First-principles data

Crystal, Method, Thermal ionization energy of the first trapped electron [eV], Relaxation energy E_rel of the first electron [eV], Optical trap depth of the first electron [eV]
fourfold-coordinated vacancy adjacent to Ti in HfO2 at Δμ(O) = −3 eV, "VASP (PBEsol, Makov-Payne)", 1.70, 1.00, 2.70